Computed values

[Pt(CH3N5)(OH)(H2O)2]⁺ cation in water, square planar, singlet, ligand bound by 1 ring N, protonated at ring N; ligand, in any protonation state: 5-aminotetrazolate
functional: B3LYP-D4/C-PCM with no outer waters
platinum–ring nitrogen bond length: 1.994 Å
Pt–O(hydroxide) bond distance: 1.993 Å
shortest Pt–OH2 bond length: 2.081 Å
longest Pt–water bond distance: 2.104 Å